Calculated properties

* Ba$_2$PtAg$_3$Sn$_4$ (P$\bar{4}$m2): r2SCAN imaginary part of the dielectric constant due to interband transitions at 3 eV 9.0, imaginary part of the dielectric constant due to interband transitions at 5 eV 6.2